Calculated properties

thermal-mode ALD Rh on Rh(100) (precursor: Rh(CH2CHCH2)3, co-reactant: CH3OH), doses: 10 Pa for 2 s then 100 Pa for 10 s, with 5 s purges / a mean-field microkinetic model on optB88-vdW//rev-vdW-DF2 (worse than guessing on published processes) (remark: this model missed its lab check; the precursor already loosens a ligand as it lands; the model has no sink for the precursor's carbon, so any that stays limits growth; saturation is unsure, as dense layers rebuild the surface; no growth of Rh, with solid C favoured; that may be false, as this functional puts deposition too far uphill) / net Rh growth per cycle (100 °C): 0.00 atoms/nm² / net Rh growth per cycle (200 °C): 0.00 atoms/nm² / net Rh growth per cycle (300 °C): 0.00 atoms/nm² / net Rh growth per cycle (400 °C): 0.00 atoms/nm²